| Crystal | Space group | System | Method | Remark | Defect formation energy E^f for a mid-gap Fermi level [eV] |
|---|---|---|---|---|---|
| CdSiAsP | No. 24 | Vac(Cd), under the most favorable growth conditions for the defect | r2SCAN with HSE06 band edges | - | 1.35 |
| Cu2BeSnS4 | I-42m | Sn vacancy, in the growth that favours it most | r2SCAN with HSE06 band edges | further charges may be stable | 3.55 |